Simulation summary

loss of one H atom from adsorbed Si2H6 to the Ir(211) surface, leaving SiH3SiH2* and H*, at a fluorine precoverage of 12.8 atoms per nm², in-plane cell area 1.09 nm² | RPBE//rev-vdW-DF2 (remark: the layer rearranges into a higher form than its reference, and a lower one may exist; an adsorbate has partly split; an adsorbed state may be short-lived; the barrier may be too low, as DFT didn't follow the whole path; an earlier saddle may be higher) | reverse E_a relative to isolated adsorbed products 0.74 eV
α-cristobalite SiO2(101) surface with 4.9 single silanol groups per nm², band of the Si-O stretch of OH bonded to Si (mixed with the motion of the slab's own bonds; 4 modes per cell) at the reacting site after the step O-HfCl3* + glycol → O-HfCl2(OCH2CH2OH)* + HCl (earlier: HfCl4 binds at O-H and loses Cl as HCl), in-plane cell area of 1.6 nm² | rev-vdW-DF2 (remark: such values missed their lab check in r2SCAN+rVV10; the product may have lower forms) | mean harmonic wavenumber weighted by IR intensity 941 cm^-1